{"compound": "methyl-functionalized amorphous SiO2 (model of SiOCH) with 2.8 Si-CH3/nm² and 1.4 OH/nm²", "system": "reaction O-H* + Ru(acac)2(CO)2 → O-Ru(acac)(CO)2* + Hacac (Ru(acac)2(CO)2 = bis(acetylacetonato)dicarbonylruthenium), 1.45 nm² cell", "method": "r2SCAN+rVV10", "remark": "this method missed its lab check on barriers; one patch of a glass that a learned potential made; the slab may have a lower form", "ΔE‡ (from the adsorbed state) [eV]": 1.28, "transition-state energy relative to the separated reactants [eV]": 0.20}
{"compound": "a free-standing (110) film of 8 cation layers cut from polar orthorhombic (Pca21) ZrO2", "system": "polar axis c, with 3 × (O replaced by NH) on each face per 37 Å² cell", "method": "r2SCAN+rVV10", "remark": "not checked against measurements; sensitive to the arrangement of H", "mean cation q_Bader (cation layer 1 from the higher-E_vac face) [e]": 2.52, "mean cation q_Bader (cation layer 2 from the higher-E_vac face) [e]": 2.61, "mean cation q_Bader (cation layer 3 from the higher-E_vac face) [e]": 2.67, "mean cation q_Bader (cation layer 4 from the higher-E_vac face) [e]": 2.68, "mean cation q_Bader (cation layer 5 from the higher-E_vac face) [e]": 2.68, "mean cation q_Bader (cation layer 6 from the higher-E_vac face) [e]": 2.67}
{"compound": "gas-phase bond fission of InHI2 yielding InHI + I", "method": "PBE0-D3(BJ)//ωB97X-D3(BJ)", "remark": "not checked against measurements", "D_0 [eV]": 2.79}
{"compound": "the gas-phase ion-pair formation e⁻ + RuCl2 → RuCl⁺ + Cl⁻ + e⁻", "method": "CCSD(T)//ωB97X-D3(BJ)", "remark": "not checked against measurements", "thermochemical threshold at 0 K [eV]": 8.65}